First-principles data

A Mg dopant on an Y site (Mg_Y) in orthorhombic perovskite YGaO3 was studied in r2SCAN with HSE06 band edges, where its no. of unpaired electrons for defect charge +2 equals 1, its no. of unpaired electrons for defect charge +1 equals 0.00, its no. of unpaired electrons for defect charge 0 equals 1 and its no. of unpaired electrons for defect charge -1 equals 0.00.

The (1 3 0) face of orthorhombic Cu1 S1 Se2 Sr1 Y1 in Cmcm (top layer Cu, then SrS) was studied in r²SCAN, where its isotropic surface stress f (tensile positive) equals 0.8 N/m.

Within r2SCAN with HSE06 band edges, C on O's site in SbO2F in Cc (site 4a at 0.24 0.38 0.26) (remark: further charges may be stable) is found to have a ZPL for capture of a valence-band hole (initial charge state +2) of 2.11 eV, a Franck–Condon shift for hole capture at charge +2 of 1.03 eV, an average vibrational quantum for hole capture by a center of charge +2 of 50 meV, a lower-bound estimate of the Huang–Rhys parameter S for hole trapping in charge state +2 of 20.5, a ΔEb (classical, nonradiative hole capture, q = +2) of 0.28 eV and a luminescence band maximum for radiative capture of a hole by the defect with charge +2 of 1.08 eV.

rhombohedral Br6 Cu2 Tc1 in R-3 was studied in r2SCAN+rVV10, where its out-of-plane distance between a layer's outermost nuclei equals 2.99 Å, its bulk layer spacing d equals 6.09 Å and its minimum interatomic separation between neighbouring layers equals 3.80 Å.

Within r2SCAN with HSE06 band edges, a F dopant on a S site (F_S) in monoclinic Al1 Cu1 S1 Te1 in Cc (under the most favorable growth conditions for the defect) is found to have a defect formation energy E^f for a mid-gap Fermi level of 2.29 eV.

Within DD-RSH-CAM, an In dopant on a Sn site (In_Sn) in tetragonal O5 S1 Sn2 in P-421c (8e (0.02, 0.29, 0.76)) is found to have a (+/3+) charge transition level above the VBM of 1.70 eV, a (+/3+) charge transition level below the CBM of 4.12 eV, a (-/+) charge transition level above the VBM of 2.78 eV and a (-/+) charge transition level below the CBM of 3.04 eV.

Within HSE, the (10-11) face of rhombohedral I3 Y1 in R-3 (top layer I, then I and Y, from the bulk band edges) is found to have an ionisation energy of 7.49 eV.

A configurationally random alloy of ScAs0.5Sb0.5 in Fm-3m was studied in r2SCAN+rVV10, where its E_f equals -1.34 eV per atom.

A self-trapped hole in NaZnPO4 in P21/c was studied in r²SCAN, where its trapping energy E_trap equals 0.78 eV, its level position above the VBM equals 2.11 eV and its structural distortion energy ΔE_dist equals 1.33 eV.

Within r2SCAN with HSE06 band edges, a S vacancy (V_S) in tetragonal Cd5 O1 S4 in I-4m2 (Wyckoff 4f, x = 0, y = 0.5, z = 0.05, most favourable chemical potentials for this defect) (remark: further charges may be stable) is found to have a formation energy at the VBM for charge state +2 of -1.39 eV and a formation energy at the VBM for charge state 0 of 1.18 eV.

hexagonal O11 Sr1 Ta4 in P6322 was studied in r²SCAN, where its E above hull equals 0.0 meV per atom, its energy of cohesion equals 7.28 eV per atom, its mass density equals 7.81 g/cm³ and its formation energy per atom including spin-orbit coupling equals -3.217 eV per atom.

A C dopant on an O site (C_O) in tetragonal Ge3 O4 in P42/mbc (Wyck. 8h, x/a = 0.1, y/b = 0.62, z/c = 0, allowed chemical potentials that minimize the defect's E_f) was studied in r2SCAN with HSE06 band edges (remark: further charges may be stable), where its formation energy at the VBM for charge state 0 equals 3.40 eV, its formation energy at the VBM for charge state -1 equals 4.11 eV and its formation energy at the VBM for charge state -2 equals 5.70 eV.

A native Hf interstitial (Hf_i) in triclinic ordered Hf0.75Zr0.25O2 in P-1 was studied in r2SCAN with HSE06 band edges, where its no. of unpaired electrons for defect charge +4 equals 0.00, its no. of unpaired electrons for defect charge +3 equals 1, its no. of unpaired electrons for defect charge +2 equals 0.00, its no. of unpaired electrons for defect charge +1 equals 1, its no. of unpaired electrons for defect charge 0 equals 0.00 and its no. of unpaired electrons for defect charge -1 equals 1.

Within r2SCAN+U, the (1 0 -1) face of monoclinic Co1 O6 Sr2 W1 in P21/c (top layer O, then O and O) is found to have a μ_loc (topmost Co atoms) of 2.46 μ_B.

Within r2SCAN+rVV10 with HSE06 band edges, Te vacancy in Ga2TeSe2 in I41md (in the growth that favours it most) (remark: further charges may be stable) is found to have a defect formation energy E^f for a mid-gap Fermi level of 2.06 eV.

The Cd–Ge exchange defect in chalcopyrite CdGeP2 in I-42d (charge: 0) was studied in r²SCAN, where its site-exchange energy for two neighboring atoms equals 1.60 eV.

A B dopant on a Ga site (B_Ga) in As1 Ga1 was studied in HSE (remark: shallow levels aren't counted), where its q (only stable state) equals 0 e.

Within r²SCAN, trigonal Ba3 Mn2 O9 W1 in P-3m1 is found to have a Mn local moment of 3.41 μ_B.

Within r2SCAN with HSE06 band edges, an In antisite on the Ag site (In_Ag) in cubic AgIn5S8 (under the most favorable growth conditions for the defect) (remark: further charges may be stable; Its formation energy is below zero at every Fermi level, so either the crystal takes up this defect in bulk, or a competing phase that would limit it isn't listed) is found to have a defect formation energy E^f for a mid-gap Fermi level of -2.01 eV.

Within r²SCAN, a neutral Ru vacancy (V_Ru) in monoclinic La5 Ru2 in C2/c (Ru-rich growth conditions) is found to have a formation energy without structural relaxation of 1.46 eV.

An O vacancy (V_O) in monoclinic Bi6 O15 P2 Zn1 in C2 (4c position, (x, y, z) = (0.03, 0.23, 0.16)) was studied in HSE (remark: further charges may be stable), where its (0/2+) charge transition level above the VBM equals 2.83 eV and its (0/2+) charge transition level below the CBM equals 1.23 eV.

Within r2SCAN+rVV10, monoclinic Br4 Ge1 Mg1 in C2/m is found to have an energy cost of exfoliation per unit area (ΔE_exf) of 11.9 meV Å⁻², an E_exfoliation of 53 meV per atom, an ionisation energy I of the free-standing layer of 6.52 eV and an electron affinity of an isolated layer of 3.45 eV.

The (210) surface of InGa3As4 in P-43m (ending in As over InGa, from the bulk band edges) was studied in r2SCAN+rVV10, where its ionisation energy equals 4.68 eV.

Within r2SCAN with HSE06 band edges, IrPTe in Pbca is found to have a p-type Fermi-level pinning energy relative to the valence band maximum of 0.27 eV and an n-type doping limit below the CBM of -0.01 eV.

A Zn vacancy (V_Zn) in orthorhombic O4 S1 Zn1 in Pnma was studied in r2SCAN with HSE06 band edges (remark: By its imaginary polar vibration the perfect crystal would distort at 0 K, and these numbers are for the undistorted form), where its (2-/-) charge transition level above the VBM equals 1.93 eV and its (2-/-) charge transition level below the CBM equals 4.30 eV.

A configurationally random alloy of CaFe0.25V0.75O3 in Pnma was studied in HSE, where its calculated band-gap energy equals 1.96 eV.

Within r2SCAN+rVV10, monoclinic BiCmCl6 in C2 is found to have an E_f of -1.87 eV per atom.

The (10-11) surface of La2TeF4 in R-3m (ending in F over La, from the bulk band edges) was studied in r²SCAN, where its ionisation energy equals 4.74 eV.

The (20-1) surface of Mg2C3 in C2/m (ending in C over Mg, C and Mg, from the bulk band edges) was studied in r²SCAN, where its electron affinity equals 2.21 eV.

Within HSE, a S dopant on a N site (S_N) in FeOCl-type TiNI is found to have a (0/+) charge transition level above the VBM of 0.55 eV and a donor ionization energy (0/+) of 0.00 eV.

Within r2SCAN with HSE06 band edges, N on Ge's site in Ge7Si25 in P1 (site 1a at 0.87 0.37 0.75, in the growth that favours it most) (remark: further charges may be stable) is found to have a formation energy at the VBM for charge state 0 of 3.94 eV and a formation energy at the VBM for charge state -1 of 4.41 eV.

A configurationally random alloy of Ce0.25Zr0.75O2 in P21/c was studied in HSE, where its calculated energy gap including spin-orbit interaction equals 3.62 eV.